Crystal, Space group, Case, Functional, Remark, Result
"antiparallel-stacked HfSe2 bilayer (interlayer sliding, AbC AcB → AbC BaC)", -, "-2% in-plane biaxial strain, sites labeled bottom to top, uppercase for anions and lowercase for cations", rev-vdW-DF2, "not checked against measurements; rough, as the gap is nearly or fully closed; sensitive to the choice of valence shells", shear domain-wall energy per unit length in the FK model 0.657 eV/nm; tensile domain wall energy γDW from the Frenkel-Kontorova model 1.051 eV/nm; tensile domain wall width (Frenkel-Kontorova model) 7.22 nm
zircon-type HfSiO4, -, "P substitutional on Si, net magnetization 1 μB (q = 0), 0 μB (q = -1)", HSE06, one charge is never the lowest (negative U); it has rearranged away from the named sites; one vibration describes it poorly; such values missed their lab check, "S (q = 0, from the q = -1 geometry) 45; effective phonon energy at charge 0, 0/-1 configuration coordinate 66 meV; S (q = -1, from the q = 0 geometry) 44; effective phonon energy at charge -1, 0/-1 configuration coordinate 50 meV; emission bandwidth at 0 K for hole capture by a center of charge -1 0.55 eV"
amorphous Ga2O3, -, "O atom (bonded to 3 Ga; 3.17 Å from the defect) at interstitial H (charge -1; as a hydroxyl; nearest metals Ga at 2.4 Å, Ga at 2.7 Å, Ga at 3.6 Å, Ga at 3.7 Å and Ga at 3.7 Å)", r2SCAN, "not checked against measurements; a learned potential made the glass; metals trap two of the electrons, and in HSE06 such forms are almost never as stable as charge +1; without the cell's charged background, about 0.2 eV higher per unit of positive charge; with the core hole its sign may differ", "initial-state contribution to the O 1s binding energy shift from the average over O atoms in the defect-free film -0.25 eV; ΔEB(O 1s, initial state) with respect to the same site in the defect-free cell -0.04 eV"
"aqueous reaction of H3PO4 with [Al(OH)3-NH2]⁻, a cluster representing AlN in base, to break the Al-N bond", -, "extra explicit waters: 3, etchant: 1 M, path: new group binds to the metal first", ωB97M-V/SMD//B3LYP-D4, this method missed its lab check; includes the metal's uptake of water; the metal may hold too few waters, "ΔEel(separated reactants → reactant complex) -171.8 kJ mol⁻¹; ΔE‡_el (separated reactants → TS1, Al-O bond formation) -164.1 kJ mol⁻¹; ΔEel of the intermediate vs. separated reactants (scissile bond intact, new non-aqua ligand on the metal) -207.8 kJ mol⁻¹; second-step (Al–N bond scission) transition-state electronic energy relative to the reactants at infinite separation -165.8 kJ mol⁻¹; ΔE_elec of the product complex vs. separated reactants -212.7 kJ mol⁻¹"
α-cristobalite SiO2(101) slab with single (Q3) silanols at a coverage of 4.9 nm⁻², -, "Cl atom (in Cl2MoO; bonded to Mo) of the adsorbed product of the step O-MoOCl3* + H → O-MoOCl2* + HCl (earlier: MoOCl4 binds at O-H and loses Cl as HCl), surface coverage 0.61 nm⁻²", PBEsol ΔSCF on r2SCAN+rVV10 geometries, not checked against measurements; the product may have lower forms, ΔBE(Cl 2p3/2) vs. Cl bonded to Mo in MoOCl4(g) -1.40 eV
dissociation step *CH3NC(CH3)NC → *CH3CNCH3 + *CN on the (110) facet of RhAl terminated by both Al and Rh, -, -, rev-vdW-DF2, -, "nitrogen-carbon distance in the activated complex (bond being broken) 1.72 Å; rigid-slab imaginary frequency at the first-order saddle point, given as a positive number 359 cm-1; net atomic Bader charges summed over the adsorbate in the transition state -1.30 e; change in forward activation energy on including zero-point energy -0.07 eV"
gas-phase dissociative electron attachment e⁻ + GeH2Me2 → GeHMe2⁻ + H, -, -, B2GP-PLYP-D3(BJ)//ωB97X-D3(BJ), not checked against measurements, 0 K thermochemical threshold energy 2.35 eV
pair of neutral Na and Cs atoms in vacuum, -, "lowest-energy electronic solution found, vs. two non-interacting atoms", scalar-relativistic LDA, not checked against measurements, interatomic potential at 0.6 Å 676.2 eV; interatomic potential at 0.7 Å 418.2 eV; interatomic potential at 0.8 Å 258.7 eV; interatomic potential at 0.9 Å 163.2 eV; interatomic potential at 1 Å 106.7 eV; interatomic potential at 1.1 Å 72.64 eV
"loss of one H atom from adsorbed CH2CCCH2CHC to the Ir(211) surface, leaving CH2CCCHCHC* and H*", -, -, rev-vdW-DF2, -, "carbon-hydrogen distance in the activated complex (bond being broken) 1.51 Å; rigid-slab imaginary frequency at the first-order saddle point, given as a positive number 924 cm-1; net atomic Bader charges summed over the adsorbate in the transition state -0.53 e; change in forward activation energy on including zero-point energy -0.20 eV"
anatase TiO2 supercell of 8 formula units with 1 Ti replaced by Sr and 1 O vacancy, -, "most stable arrangement identified, P1 cell fully relaxed at 0 GPa, ideal anatase axis convention with a ≤ b", PBEsol on r2SCAN+rVV10 geometries, this method missed its lab check; the anatase cell is probably only metastable; the anatase cell is partly reconstructed, electronic dielectric constant along a 5.78; optical dielectric constant along the b axis 5.20; ε^∞_cc 5.51
the reaction SiCH3* → CH3* + Si* on Si-terminated TiSi(210) (axes b < c < a), -, -, RPBE//rev-vdW-DF2, not checked against measurements, ΔE_rxn (species adsorbed separately) 0.36 eV
2H-WS2, P6_3/mmc, "defect pair of the S vacancy and a N substitutional on S, 2H polytype, at the measured lattice, charge -1, atom: S with 3 W at 2.37 to 2.39 Å, 3.2 Å from the defect", HSE06 ΔSCF on r2SCAN geometries, "such values missed their lab check, which had only other elements", S 2p BE shift vs. pristine crystal -0.57 eV
interstitial H near the interface of Al2O3 on GaN(0001), -, "3.5 Å into the GaN from interface 2, the N face, (000-1), of GaN against Al2O3, bonded to 1 N at charge +1, bonded to 3 Ga at charge -1", TASK, one site in one model; shallow levels aren't counted; its depth differs with its charge, stable charge state q at EF = EV (GaN) 1 e; stable charge state at the CBM of GaN -1 e
4H-SiC, -, "defect pair of interstitial C and a P substitutional on C, 4H polytype, charge -1, on the C site with 4 Si at 1.88 to 1.90 Å, atom: P with 4 Si at 2.12 to 2.16 Å, part of the defect", r2SCAN, -, ground-state partial charge on phosphorus from Bader analysis -2.02 e
NiSi, Pnma, "C randomly substituted for Si, 6.2 defects per 100 lattice sites, i.e. 12% of the Si sublattice", r2SCAN on PBEsol geometries, -, approximate percentage of the projected density of states at EF on Ni atoms 80 %; approximate percentage of the projected density of states at EF on Si atoms 16 %; approximate percentage of the projected density of states at EF on C atoms 4 %
gas-phase negative ion formation via e⁻ + WCl3Br → WCl3 + Br⁻, -, -, CCSD(T)//ωB97X-D3(BJ), not checked against measurements, 0 K thermochemical threshold energy -0.13 eV
a-HfO2 with a surface OH coverage of 6.7 per nm², -, "tricarbonyl(trimethylenemethane)ruthenium adsorbed on a full inhibitor layer of aniline (bound by aniline + OH* → C6H6N* + H2O; 4.2 per nm²), 1.19 nm² of surface per supercell", transition-state theory on ωB97M-V//r2SCAN+rVV10, not checked against measurements; one patch of a glass that a learned potential made; with estimated vibrations, base-10 logarithm of the rate constant for desorption of the intact molecule in s⁻¹ at 150 °C 12.6
"transition state 2 of the aqueous-phase Si(OH)3-NHSi(CH3)3 + H3PO4 reaction (Si–N scission, cluster model of SiCN)", -, "3 further explicit waters, etchant at 1 mol/L, associative path; at this point: Si-N breaks and H transfer", B3LYP-D4/C-PCM, -, Si–N distance to the leaving group 2.457 Å; imaginary frequency (absolute value) 119 cm-1
F-terminated bixbyite In2O3(111) (3.4 F nm⁻²), -, "reaction In(hfac)2* + F* + Hhfac(g) → In(hfac)3* + HF(g) at a top In atom (originally bonded to 3 O and 3 F), periodic surface cell, 1.78 nm² in area", r2SCAN+rVV10, not checked against measurements; a state may be metastable, reaction energy of the ligand uptake step 1.02 eV
low-density a-InGaZnO4 model with ρ = 4.75 g·cm⁻³, -, "Zn atom (bonded to 3 O; 3.50 Å from the defect) at an O vacancy (charge 0; the missing O was bonded to 1 In and 2 Ga; nearest metals Ga at 1.5 Å, In at 1.9 Å, Ga at 2.7 Å, Zn at 3.2 Å and Zn at 3.3 Å)", LAK on r2SCAN geometries, such values missed their lab check; a learned potential made the glass, ⁶⁷Zn quadrupole coupling constant (C_Q) 53.9 MHz
gaseous GeOBr2, -, name: dibromooxogermanium, B2GP-PLYP-D3(BJ)//ωB97X-D3(BJ), -, vertical ionization potential 10.63 eV
"InCp adsorbed on hydroxylated α-Al2O3(0001), with 15.3 bridging OH per nm²", -, 0.73 intact molecules per nm², RPBE-D3//r2SCAN+rVV10, not checked against measurements, "electronic adsorption energy ΔE_ads, exothermic negative -0.58 eV"
reaction Si3H8* + Cl* → SiH3SiH2SiH2* + HCl* on Mo/Si-terminated tetragonal MoSi2(110), -, -, r2SCAN+rVV10//rev-vdW-DF2, not checked against measurements; an adsorbate has partly split; a bond is so stretched that an adsorbate may be little more than its pieces, ΔE_rxn (species adsorbed separately) 0.99 eV
gas-phase reaction Ru(C2H5)Cp(CO)2 + Si(NH2)4 → Ru(NH2)Cp(CO)2 + Si(NH2)3(CH2CH3), -, second reactant: a molecular model of an amino group; surface modeled: silicon nitride, ωB97M-V//ωB97X-D3(BJ), "not checked against measurements; another of the model's groups binds in the highest saddle, which may lie too low; part of the path wasn't followed, so the barrier may be higher", enthalpy of the singlet transition state relative to the separated reactants at 298 K 217.1 kJ mol⁻¹